Calculated properties

Calculations on rhombohedral Ca₃TiNb₃N₈ [R3̄m, #166] with DFT (r2SCAN) yield a shortest Ti–N bond length of 2.09 angstrom, a shortest Nb–N bond length of 2.12 angstrom and a shortest Ca–N bond length of 2.40 angstrom. With DFT (r2SCAN), we obtain for orthorhombic La₂Pd₂Ga [Immm, #71] a 5d-projected local density of states at the Fermi level per eV per lanthanum atom of 0.75, a 4f-projected local density of states at the Fermi level per eV per lanthanum atom of 0.11, a 4d-projected local density of states at the Fermi level per eV per palladium atom of 0.20, a 4s-projected local density of states at the Fermi level per eV per gallium atom of 0.022 and a 4p-projected local density of states at the Fermi level per eV per gallium atom of 0.84. Calculations on monoclinic Fr₂BaNb₂O₇ [C2/m, #12] with DFT (r2SCAN) yield an E_above_hull of 3 meV per atom, a mass per unit volume of 6.98 g cm⁻³ and a DFT+SOC formation energy of -2.797 eV atom⁻¹. Calculations on orthorhombic calcium metaborate [Pbcn, #60] with DFT (r2SCAN) yield a band-gap shift per unit pressure of 80.4 meV/GPa, a calculated volumetric deformation potential of the energy gap of -5.79 eV, a calculated dE_g^dir/d ln V of -5.79 eV and a bulk modulus of elasticity of 72.0 GPa.